{"formula": "F in place of one Rh atom 2.2 Å below the stepped Rh(211) surface", "xc": "rev-vdW-DF2", "height of F relative to the top atomic plane of the clean surface [Å]": -2.76, "F displacement from the ideal lattice site [Å]": 0.56, "nearest-neighbor F–Rh distance [Å]": 2.28, "net Bader charge of F [e]": -0.66, "maximum host-atom displacement [Å]": 0.11}
{"formula": "amorphous InGaZnO4 of low density (4.75 g/cm³)", "case": "In atom (bonded to 5 O at 2.10 to 2.15 Å), defect-free, quenched sample 2", "xc": "HSE06 on r2SCAN geometries", "remark": "such values missed their lab check, which had only other elements; a learned potential made the glass", "nuclear quadrupole interaction constant C_Q(¹¹⁵In) [MHz]": 170}
{"formula": "diamond cubic Si", "sg": "Fd-3m", "case": "interstitial Cl, charge +1, atom: Si with 1 Cl at 2.14 Å and 3 Si at 2.31 to 2.37 Å, 2.1 Å from the defect", "xc": "r2SCAN ΔSCF", "remark": "such values missed their lab check; one k-point can split like atoms by about 0.3 eV; the frozen core may make Si's shifts 10 to 20% too large", "Si 2p core-level shift (CLS) referenced to the ideal bulk crystal [eV]": 1.04, "initial-state Si 2p binding-energy shift with respect to the pristine crystal [eV]": 1.04, "final-state relaxation contribution to the Si 2p BE shift from the perfect-lattice value [eV]": 0.00}
{"formula": "amorphous In-Ga-Zn oxide (In:Ga:Zn = 1:3:6)", "case": "O atom (bonded to 2 Ga and 1 Zn at 1.85 to 1.96 Å), defect-free, quenched sample 3", "xc": "HSE06 on r2SCAN geometries", "remark": "such values missed their lab check; a learned potential made the glass", "electric quadrupole coupling constant C_Q of the O-17 nucleus [MHz]": 5.43}